First-principles data

Compound, System, Functional, Remark, Average distance from Sn to its nearest neighbors [Å], Smallest interatomic separation between Sn and its nearest neighbors (NN) [Å], Largest distance from Sn to a nearest neighbor [Å], Sn off-centering distance [Å], Mean radius R1 of the replaced atom's first coordination shell in the dopant-free host [Å]
InN (P63mc) with Sn on 6.25% of the In sites (2.0×10²¹ cm⁻³), "periodic array of neutral dopants, at the undoped r2SCAN lattice, site symmetry 3m", r2SCAN meta-GGA, not checked against measurements, 2.102, 2.096, 2.104, 0.00, 2.163